{"compound": "decomposition of surface-bound CH3C(CH2)C(CH3)CH2O to surface-bound CH3C(CH2)C(CH3)CHO and hydrogen adatom on Ru(10-15)", "method": "harmonic transition-state theory on r2SCAN+rVV10//rev-vdW-DF2", "remark": "the same calculation in rev-vdW-DF2 missed its lab check on barriers", "log10 k_fwd (s⁻¹) at 200 °C": 7.0, "log10 k_fwd (s⁻¹) at 300 °C": 8.1, "log10 k_fwd (s⁻¹) at 400 °C": 8.9, "common logarithm of the rate constant of the back reaction in s⁻¹ per site, at 300 °C and unit coverages": -0.9}
{"compound": "amorphous In-Ga-Zn-O (In:Ga:Zn = 4:2:3)", "system": "O atom (neighbours Ga at 1.90 Å (which has 4 O), Zn at 1.96 Å (4 O), In at 2.13 Å (5 O), Zn at 2.14 Å (4 O); 2.1 Å from the defect) at an O vacancy (charge +2; the missing O was bonded to 1 Ga and 2 Zn; nearest metals Zn at 2.0 Å, Ga at 2.1 Å, Zn at 2.3 Å, In at 3.5 Å and Ga at 3.6 Å)", "method": "LAK ΔSCF on r2SCAN geometries", "remark": "not checked against measurements; a learned potential made the glass; without the cell's charged background, about 0.2 eV higher per unit of positive charge", "core-electron binding energy shift ΔCEBE of O 1s from the O mean in the defect-free film [eV]": 0.54}
{"compound": "corundum (alumina)", "system": "P_Al, charge +1, spin 1/2, about C3 symmetry, nucleus: Al with 6 O at 1.84 to 1.96 Å, 3.17 Å from the atom with the most spin, mean of 3 alike", "method": "DD-PBE0 on HSE06 geometries", "remark": "this charge is never the stable one", "quadrupole coupling constant C_Q(²⁷Al) [MHz]": 4.47, "net spin within the atom's Voronoi cell [electrons]": 0.002}
{"compound": "gas-phase dissociative electron attachment e⁻ + AlMe2(NH3) → AlMe2⁻ + NH3", "method": "PBE0-D3(BJ)//ωB97X-D3(BJ)", "remark": "not checked against measurements", "thermochemical onset at 0 K [eV]": 0.09}
{"compound": "the gas-phase reaction GaMe3(thf) → GaMe3 + THF", "system": "thf: tetrahydrofuran", "method": "PBE0-D3(BJ)", "remark": "this method missed its lab check", "enthalpy of bond dissociation at 298 K [kJ/mol]": 54.8, "ΔrS(298 K, 1 bar) [J/(mol K)]": 164}
{"compound": "pristine TiN(100)", "system": "ordered monolayer of the thiol C11H24OS (R-SH → RS* + ½ H2, R = 11-hydroxyundecyl)", "method": "r2SCAN+rVV10 on rev-vdW-DF2 geometries", "remark": "not checked against measurements; a small difference, which magnifies errors", "incremental reaction energy per added molecule (3.20 → 3.74 nm⁻², negative if exothermic) [eV]": -2.4, "incremental reaction energy per added molecule (3.74 → 4.48 nm⁻², negative if exothermic) [eV]": -2.4}
{"compound": "silica (SiO2)", "space_group": "P3121, #152", "system": "α-quartz type, equibiaxial tensile strain in the (10-10) plane, relaxed along the plane normal", "method": "DFT (r2SCAN)", "change in volume when biaxially strained by 6.2% [%]": 12.0, "change in volume when biaxially strained by 6.5% [%]": 12.2, "change in volume when biaxially strained by 7% [%]": 12.7, "change in volume when biaxially strained by 8% [%]": 13.6, "change in volume when biaxially strained by 10% [%]": 15.4, "change in volume when biaxially strained by 12% [%]": 17.1}
{"compound": "MnP-type NiSi", "space_group": "Pnma", "system": "Sb on Si's site", "method": "DFT-PBEsol", "remark": "not checked against measurements", "defect relaxation volume [Å³]": 10.0, "strain derivative of the formation energy under tensile biaxial strain in the (001) plane [meV/%]": -146, "dE_f/dε (uniaxial stress ∥ [100], tensile ε > 0) [meV/%]": -38}